Calculated properties

When Ti2O3 (R-3c) is measured, the work function is 3.9 eV (single crystal, (10-12) face, UHV cleaved). Calculations on a corundum-type titanium(III) oxide(01-12) slab (space group R-3c) with r²SCAN+rVV10 yield a work function of 3.0 eV.
With DFT (r2SCAN), we obtain for TaNb2C2 (space group R-3m) a density of 10.07 g/cm^3, a cohesive energy of 7.86 eV per atom and an electronic density of states at the Fermi level N(E_F) of 0.32 per eV per atom.
Calculations on Nb3SeS3 (space group P63/m) with r²SCAN+rVV10 yield a specific surface energy of the easiest face in its most favourable termination of 0.50 J m-2 and a Φ (lowest-energy face, lowest-energy termination) of 5.05 eV.
With DFT (r2SCAN), we obtain for Ti5GaSb2 (space group I4/mcm) a shear modulus G of 73 GPa and a Young's modulus E of 185 GPa.
With DFT (r2SCAN), we obtain for Zr2Rh5Si3 (space group Cmc21) a magnetization M of 0.0 μ_B/atom.
With DFT (r2SCAN), we obtain for a Zn8AlSi7Sb16(101) slab (space group I-4) a surface energy per unit area of 0.6 J m-2.
With DFT (r2SCAN), we obtain for Li2Y2B2TeO10 (space group P21/c) a magnetization M of 0.0 μ_B/atom.
Calculations on YNiGa2 (space group Cmcm) with DFT (r2SCAN) yield a mean E_vac for a set of vacancies of 1.80 eV.